Simulation summary

[MACE-MPA-0 (machine-learned potential)] CrCoNi2 (space group P4/mmm), on the lattice of CrCoPt2: frequency of the lowest Γ-point optical mode (negative values denote imaginary frequencies) = 116.9 1/cm
[GGA-PBEsol] Ti-Ta-Nb-Cu compound Ti2TaNbCu8 (space group C2/m) (remark: doubtful: it relaxed to a cell whose proportions differ from the given one's by over 8%): mean atomic volume = 13.0 Å^3/atom